First-principles data

monoclinic Pd2PSb2I (P21) by LAK -> density of states within about 0.4 eV of the Fermi level 0.361 states/eV per atom